Simulation summary

compound & space group & functional & result & experiment \\
\hline
Ac$_2$OsGa & Pmmn, No. 59 & r²SCAN+rVV10 & crystallographic density D$_x$ 10.48 g cm⁻³; E$_{hull}$ (compound itself excluded from the hull) 64 meV per atom; cohesive energy E$_c$ 5.09 eV per atom; density of states at the Fermi energy 0.75 per eV per atom & - \\
SmPd2P2 & I4/mmm & r2SCAN & crystallographic density D$_x$ 8.40 g cm⁻³; E$_{hull}$ (compound itself excluded from the hull) 28 meV per atom; density of states at the Fermi energy 0.25 per eV per atom & - \\
Fe$_8$Co$_{15}$B$_6$ & Fm-3m, No. 225 & r2SCAN & crystallographic density D$_x$ 8.04 g cm⁻³; E$_{hull}$ (compound itself excluded from the hull) 145 meV per atom; cohesive energy E$_c$ 5.11 eV per atom; density of states at the Fermi energy 0.84 per eV per atom & - \\
TbNiSi$_2$ & Cmcm, No. 63 & r2SCAN & crystallographic density D$_x$ 7.03 g cm⁻³; E$_{hull}$ (compound itself excluded from the hull) -31 meV per atom; density of states at the Fermi energy 0.35 per eV per atom & - \\
Ba2ScAlSiO7 & P21/m & r2SCAN & crystallographic density D$_x$ 4.63 g cm⁻³; cohesive energy E$_c$ 6.38 eV per atom & - \\
Zn3AsICl2 & Pm & r²SCAN+rVV10 & crystallographic density D$_x$ 4.19 g cm⁻³; E$_{hull}$ (compound itself excluded from the hull) 15 meV per atom; cohesive energy E$_c$ 2.56 eV per atom & - \\
AlOCl & Pmmn, No. 59 & r²SCAN+D4 & crystallographic density D$_x$ 2.93 g cm⁻³; E$_{hull}$ (compound itself excluded from the hull) 6 meV per atom & density 2.6 g/cm³ (powder, X-ray density, X-ray diffraction) \\
Cu$_2$Al$_3$ & P-3m1, No. 164 & r2SCAN & crystallographic density D$_x$ 4.75 g cm⁻³; E$_{hull}$ (compound itself excluded from the hull) 30 meV per atom; cohesive energy E$_c$ 3.90 eV per atom; density of states at the Fermi energy 0.19 per eV per atom & - \\
Pb$_5$Zn$_2$F$_{14}$ & Cmce, No. 64 & r2SCAN & crystallographic density D$_x$ 8.00 g cm⁻³; E$_{hull}$ (compound itself excluded from the hull) 9 meV per atom; cohesive energy E$_c$ 3.96 eV per atom & - \\
BaNi2B2C & I4/mmm & r2SCAN & crystallographic density D$_x$ 6.32 g cm⁻³; cohesive energy E$_c$ 5.31 eV per atom; density of states at the Fermi energy 0.29 per eV per atom & - \\
Si$_2$As$_2$S & Cc, No. 9 & r²SCAN+rVV10 & crystallographic density D$_x$ 3.64 g cm⁻³; E$_{hull}$ (compound itself excluded from the hull) 47 meV per atom; cohesive energy E$_c$ 4.02 eV per atom & - \\
matlockite-type BaIF & - & rev-vdW-DF2 & crystallographic density D$_x$ 5.50 g cm⁻³ & BaIF (P4/nmm): density 5.45 g/cm³ (Eu-doped) \\